CaY4Zn5 (P4/mmm) | r2SCAN | electrons per atom (filled shells, Y 4d): 2.6 | band centre from the Fermi level (filled shells, Y 4d): -1.72 eV | electrons per atom (filled shells, Zn 3d): 9.9 | band centre from the Fermi level (filled shells, Zn 3d): -7.18 eV
Sc6Zn2Ga (Immm) | r2SCAN | resistivity times mean free path along worst axis: 45.1 ×10⁻¹⁶ Ω m²
Mn2Sn (P63/mmc) | r2SCAN | permittivity at 633 nm (ε1): -3.0 | permittivity at 633 nm (ε2): 19
AuSnSb2 (Cmmm) | r2SCAN+rVV10 | colour CIELAB (L*): 95 | colour CIELAB (a*): 0.00 | colour CIELAB (b*): 1 | colour CIELAB (C*): 1
Co3OF5 (P-1) | r2SCAN+U | mean Bader basin volume (Co): 8.7 Å³ | mean Bader basin volume (O): 13.0 Å³ | mean Bader basin volume (F): 12.4 Å³
Na2TmSbS4 (P2/m) | r2SCAN shifted to the HSE06 gap (remark: 4f levels left out) | theoretical onset above band gap: 0.25 eV | onset of direct absorption at 10 per μm: 3.03 eV | direct absorption at 589 nm: 0.00 per μm | efficiency of an ideal solar cell 0.5 μm thick by direct absorption: 12.8 %
PdSn4S3 (Pm) | r2SCAN+rVV10 | states at Fermi level with spin-orbit coupling: 0.16 per eV per atom
KFeMo2O8 (P-3m1) | r2SCAN+U | electron effective mass: 3.30 m_e
C18H18O2 (P-1) | r2SCAN+rVV10 shifted to the HSE06 gap | refractive index at 589 nm (at 24° from b): 1.54 | refractive index at 589 nm (at 30° from a): 1.86 | refractive index at 589 nm (at 9° from c): 1.95
Fe2Co2NiIrAl2 (P-4m2) | r2SCAN | electrons per atom (filled shells, Fe 3d): 6.5 | band centre from the Fermi level (filled shells, Fe 3d): -3.94 eV | electrons per atom (filled shells, Co 3d): 7.8 | band centre from the Fermi level (filled shells, Co 3d): -2.73 eV | electrons per atom (filled shells, Ni 3d): 8.8 | band centre from the Fermi level (filled shells, Ni 3d): -2.89 eV
Ta2CTeS (P3m1) | r2SCAN+rVV10 | permittivity at 633 nm (ε1): 7.6 | permittivity at 633 nm (ε2): 9.8
RbLiOsCl6 (P312) | r2SCAN+rVV10 | effective density of valence states at 300 K: 2.7e+20 per cm³ | distance to the next valence band of its spin: 1.81 eV | distance to the valence top of the other spin: 0.51 eV
Rb2AgVTe4 (Fddd) | r2SCAN+rVV10 | field gradient Vzz (V): 1.38 ×10²¹ V/m² | field gradient's asymmetry (V): 0.66 | quadrupole coupling size (V): 1.73 MHz | highest NQR line (V): 0.354 MHz | field gradient Vzz (Te): -12.6 ×10²¹ V/m² | field gradient's asymmetry (Te): 0.65
FeCo2Ga3 (P4/mmm) | r2SCAN | nearest neighbours (Co–Ga): 2.47 Å | nearest neighbours (Fe–Ga): 2.57 Å
TiIr3Ga2 (P4/mmm) | r2SCAN | quadrupole coupling size (Ga): 6.88 MHz | highest NQR line (Ga): 3.44 MHz
C10H10ClCrNO3 (P-1) | r2SCAN+rVV10 | density: 1.69 g/cm³
spinel manganese thiochromite (Fd-3m) | r2SCAN | field gradient Vzz (Mn): 0.00 ×10²¹ V/m² | field gradient Vzz (Cr): -0.96 ×10²¹ V/m² | field gradient's asymmetry (Cr): 0.00 | quadrupole coupling size (Cr): 3.50 MHz | highest NQR line (Cr): 1.75 MHz | field gradient Vzz (S): 0.55 ×10²¹ V/m²
Ti2Mn12P7 (P-6) | r2SCAN (remark: metallic, and in good metals electrons carry most of the heat) | bulk over shear modulus: 1.38 | longitudinal sound speed: 6.26 km/s | transverse sound speed: 3.80 km/s | mean sound speed: 4.20 km/s | Debye temperature: 538 K | minimum lattice thermal conductivity: 1.4 W/(m K)
RuSeS (Pmn21) | r2SCAN | distance to the next valence band: 0.00 eV
Hf3RhC (Cmcm) | r2SCAN | mean Bader charge (Hf): 1.49 e | mean Bader charge (Rh): -2.21 e | mean Bader charge (C): -2.26 e
Ca2Sc2Sn2O (I4/mmm) | r2SCAN | mean Bader basin volume (Ca): 15.2 Å³ | mean Bader basin volume (Sc): 11.7 Å³ | mean Bader basin volume (Sn): 46.7 Å³ | mean Bader basin volume (O): 14.2 Å³
YFe12B6 (R-3m) | r2SCAN | states at the Fermi level per eV per atom of its element (Y 4d): 0.48 | states at the Fermi level per eV per atom of its element (Fe 3d): 0.68 | states at the Fermi level per eV per atom of its element (B 2p): 0.21
Ca2RuAl3 (P63/mmc) | r2SCAN | shear modulus: 48.8 GPa | Young's modulus: 120 GPa | Poisson ratio: 0.23 | density: 3.66 g/cm³ | hydrostatic bulk modulus: 73.4 GPa | universal anisotropy index: 0.15
LaAuAl5 (P4/mmm) | r2SCAN | elastic constant (C11): 170 GPa | elastic constant (C12): 22.7 GPa | elastic constant (C13): 41.4 GPa | elastic constant (C33): 166 GPa | elastic constant (C44): 40.9 GPa | elastic constant (C66): 46.7 GPa